Simulation summary

HSE06 hybrid DFT gives an antimony antisite on the nitrogen site in wurtzite-derived Mg2N3Sb (crystallographic site 8b, atomic coordinates (0.16, 0.17, 0.39)) (remark: further charges may be stable) a transition level above valence band (+1/0) of 1.43 eV and a transition level below conduction band (+1/0) of 1.28 eV.
r²SCAN+rVV10 gives the Ca2GaScTe5 (010) surface in Cmc2_1 (terminated by Te over Te, from the bulk band edges) an ionization potential of 5.6 eV.
r²SCAN with HSE06 band edges predicts that an oxygen interstitial in brownmillerite In2O5Sr2 (at the chemical potential limit most favorable to the defect) (remark: further charges may be stable) has a formation energy with Fermi level at valence band top (charge 0) of 1.74 eV, a formation energy with Fermi level at valence band top (charge -1) of 2.42 eV and a formation energy with Fermi level at valence band top (charge -2) of 3.43 eV.
HSE06 hybrid DFT predicts that a titanium dopant on a hafnium site paired with a lutetium dopant on a hafnium site in m-HfO2 has a binding energy (positive if they attract) (Fermi level at the host's own trapped hole's level) of 0.09 eV, a binding energy (positive if they attract) (Fermi level at mid-gap) of 0.16 eV, a binding energy (positive if they attract) (Fermi level at the conduction band's bottom) of -0.38 eV and a binding energy (positive if they attract) (between neutral defects) of 0.17 eV.
r2SCAN meta-GGA predicts that a neutral missing sulfur atom in Ag3PS4 in Pmn2_1 (lattice site 2a (0 0.81 0.15), μ_S at the S-rich limit) has a defect formation energy of 1.3 eV.
r²SCAN+rVV10 with HSE06 band edges predicts that a fluorine dopant on an oxygen site in CdMoO6Te in P-42_1m (crystallographic site 4e, x/a = 0.18, y/b = 0.68, z/c = 0.43) (remark: further charges may be stable) has a transition level above valence band (+1/0) of 2.96 eV and a transition level below conduction band (+1/0) of 1.36 eV.
r²SCAN+rVV10 with HSE06 band edges gives Te vacancy in K2Te in Fm-3m (remark: further charges may be stable) an emission width at 300 K (electron capture at charge +2) of 0.42 eV.
r2SCAN meta-GGA gives O on S's site next to W on Mo's site in 2H-MoS2 in P63/mmc a binding energy (positive if they attract) (O_S(0) + W_Mo(0) → O_S–W_Mo(0)) of 0.06 eV.
HSE06 hybrid DFT gives a missing nitrogen atom in C11H13ClN2O2 in P2_1 a transition level above valence band (0/-1) of 3.12 eV and a transition level below conduction band (0/-1) of 1.05 eV.
r²SCAN+rVV10 gives BrClLu2S2 in Pmm2 an exfoliation energy of 14.0 meV/Å², an exfoliation energy of 48 meV/atom, a layer step in vacuum level of 0.05 eV, a layer thickness between outermost nuclei of 5.88 Å and a layer spacing in the crystal of 7.70 Å.
r2SCAN meta-GGA gives the (001) surface of La2AuGaAl6 in P4mm (ending in La over Al) a work function of 2.5 eV.
HSE06 hybrid DFT predicts that the CuLa4O7 (20-1) surface in C2/m (terminated by O over La, from the bulk band edges) has an electron affinity of 1.9 eV.